{"compound": "orthorhombic perovskite TmLaO3", "method": "DFT-r2SCAN", "elastic stiffness constant C11 [GPa]": 270, "elastic stiffness constant C12 [GPa]": 104, "elastic stiffness constant C13 [GPa]": 119, "elastic stiffness constant C22 [GPa]": 222, "elastic stiffness constant C23 [GPa]": 106, "elastic stiffness constant C33 [GPa]": 262}
{"compound": "monoclinic NiMg2Br6", "space_group": "C2/m", "method": "r2SCAN+U+rVV10 shifted to the HSE06 gap", "n(589 nm) at 27° from the a axis": 1.91, "refractive index at 589 nm at 43° to the c axis": 1.95, "n (E ∥ b, λ = 589 nm)": 1.96}
{"compound": "hexagonal Ag3Sc5", "space_group": "P6_3/mcm", "method": "DFT-r2SCAN", "ρλ along the worst axis [×10⁻¹⁶ Ω m²]": 23.2}
{"compound": "hexagonal PdSr2Si3", "space_group": "P6/mmm", "method": "DFT-r2SCAN", "average volume per atom [Å3/atom]": 23}
{"compound": "cubic Zn9Mn4", "space_group": "I-43m", "method": "DFT-r2SCAN", "shear modulus G [GPa]": 43.7, "modulus of elasticity in tension [GPa]": 112, "lateral contraction ratio ν": 0.28, "ρ [g/cm3]": 7.21, "B [GPa]": 86.5, "A^U": 0.02}
{"compound": "tetragonal NpRb2I5Cl", "space_group": "I4mm", "method": "DFT-HSE06", "computed band-gap energy [eV]": 2.2}
{"compound": "Pu4C2Br5", "space_group": "C2/m", "method": "r2SCAN+rVV10", "net magnetic moment μ [μB/atom]": 1.9}
{"compound": "tetragonal Ac3I2O10", "space_group": "I4/mmm", "method": "DFT-r2SCAN", "computed fundamental gap including spin–orbit effects [eV]": 0.00}